Calculated properties

Compound, Space group, System, Functional, Remark, Result
Be₃Cd₃S₅Se, P3m1, -, r2SCAN meta-GGA, -, lattice parameter along the a axis 3.804 angstrom; cell parameter along the c axis 19.28 angstrom; mass per unit volume 4.149 g cm⁻³; average nearest-neighbor distance ⟨d_NN⟩ 2.243 angstrom; shortest Be–neighbor distance in the first coordination shell 2.056 angstrom; maximum first-shell Be–neighbour separation r_max 2.310 angstrom
AlTiBi₂O₆, R3, -, GGA-PBEsol, -, mass per unit volume 8.428 g cm⁻³; average nearest-neighbor distance ⟨d_NN⟩ 2.006 angstrom; lattice parameter along the a axis 5.516 angstrom; cell parameter along the c axis 13.21 angstrom; average nearest-neighbor distance at the 6-coordinate Ti site 2.017 angstrom
Na4Cl3Br, I4/mmm, +0.75% biaxial strain in the (100) plane, MACE-MPA-0+D3(BJ) (machine-learned potential), -, volume per atom 23.1 Å^3/atom
MnCs₄As₂Cl₁₂, R3̄m, -, PET-OMat-S+D3(BJ) (machine-learned potential), without LO-TO splitting, highest optical phonon frequency at Γ 317 cm⁻¹
Nb5Al2C3, R-3m, +0.75% biaxial strain in the (0001) plane, PET-OMAD-S (machine-learned potential), -, strain energy 1.337 meV/atom; average of the two in-plane principal stresses (tension taken as positive) 2.073 GPa
Al₆AsSb₅, P3m1, -, SevenNet-0 (machine-learned potential), -, G_Hill 19.06 GPa; polycrystalline Young's modulus (Hill) 50.91 GPa; second-order elastic constant C11 78.18 GPa; second-order elastic constant C12 38.26 GPa; second-order elastic constant C13 36.77 GPa; second-order elastic constant C33 84.55 GPa
SnTiBa₂O₆, P4/mmm, "ε_biax = -3% in the (110) plane, all other strains zero", GGA-PBE, -, average nearest-neighbor distance ⟨d_NN⟩ 2.150 angstrom; shortest Ti–neighbor distance in the first coordination shell 1.916 angstrom; maximum first-shell Ti–neighbour separation r_max 2.029 angstrom
MgSc₂O₄, R3m, -, SevenNet-l3i5 (machine-learned potential), -, second-order elastic constant C44 63.55 GPa; isotropic Poisson ratio (VRH) 0.322; aggregate compressional wave velocity V_P 8.046 km s⁻¹; transverse wave speed c_T in a polycrystalline solid 4.121 km s⁻¹; Debye temperature from elastic constants 592.2 K